## PtCoFe₆ [P4/mmm], under uniaxial strain of -2.4% in the [110] direction
PBE results
average transverse strain: 0.901 %

## SnGeS₂ [R3̄m]
PBE results
ρ: 4.736 g/cc
average nearest-neighbor distance: 2.786 Å
a-axis length: 3.978 Å
c: 19.61 Å
average S-site bond length (6 nearest neighbors): 2.820 Å

## Fe₆Ca₂P₅ [I4/mmm]
PBE results
ΔEf: -0.72 eV per atom

## GaCu₂ScO₄ [P3̄m1]
GW (G0W0 from PBE) results
theoretical direct band gap: 2.825 eV

## ScVSi2S2 [P4mm]
PBE results
volume per atom: 15.4 A^3/atom

## Mg6As2BiSb [Aem2]
PBE results
volume per atom: 27.3 A^3/atom

## Pd5NiGe3 [Amm2], -1.6% biaxial strain in the (001) plane
SevenNet-l3i5 (machine-learned potential) results
volume per atom: 14.8 A^3/atom

## magnesium selenate [Cmcm], ε_biax = -1.5% in the (001) plane
PBEsol+D3(BJ) results
volume per atom: 11.7 A^3/atom

## α-tin monoxide [P4/nmm]
rev-vdW-DF2 results
arithmetic mean of the Voigt and Reuss shear moduli: 24.37 GPa
VRH Young's modulus: 60.57 GPa
elastic stiffness coefficient c11: 93.45 GPa
elastic stiffness coefficient c12: 83.63 GPa
elastic stiffness coefficient c13: 14.20 GPa

## RbCs₃ClI₃ [R3̄m], ε_biax = -2% in the (101̄0) plane
HSE06@PBE results
theoretical direct band gap: 4.699 eV

## BeCd4Zn3Se8 [Pm]
r2SCAN+D4 results
remark: doubtful: it includes the strain energy of another functional's geometry
ΔEf: -0.75 eV per atom

## MnS [P63/mmc], on the lattice of MnSe
PBE results
net magnetization: 0.00 μ_B/atom

## NaLiS2 [P63/mmc], +1.5% biaxial strain in the (0001) plane
PBE results
harmonic average of the effective mass of holes over crystal directions: 0.778 m₀
E_strain: 1.624 meV/atom
mean in-plane stress σ∥ (positive = tensile): 1.051 GPa

## TiZnNd₂O₆ [P4/mmm]
revTPSS results
remark: doubtful: the cells may be in different spin or electronic states, so their differences needn't come from the stated change
density of states within about 0.2 eV of the Fermi energy: 0.474 states/eV per atom
spin polarization near EF: 91.75 %
maximum local spin moment: 2.899 μ_B

## sulfur [P3₂21], ε_biax = +0.75% in the (0001) plane
rev-vdW-DF2 results
softest optical mode frequency at q = 0 (negative if unstable): 18.39 cm^-1

## Sn₅MgO₆ [P4mm], ε_biax = +0.75% in the (001) plane
r2SCAN+rVV10 results
harmonic average of the effective mass of holes over crystal directions: 1.266 m₀